* C dangling bond (backed by three Si) with added NH2 near the interface of Al2O3 on 4H-SiC(0001), depth 1.1 Å in the 4H-SiC, Al2O3 on C-face (000-1), interface 2: r²SCAN (remark: one site in one model; the site was built around H, so may be tight; a lower structure may be missing; the passivant also bonds to other atoms; its depth differs with its charge; not checked against measurements) EB vs. free NH2 radical, positive if bound, constant charge 0 1.95 eV, binding energy (positive if bound) relative to a free NH2 radical (Fermi level at the VBM of 4H-SiC) 1.95 eV, binding energy (positive if bound) relative to a free NH2 radical (Fermi level at mid-gap of 4H-SiC) 1.59 eV, binding energy (positive if bound) relative to a free NH2 radical (Fermi level at the CBM of 4H-SiC) 0.29 eV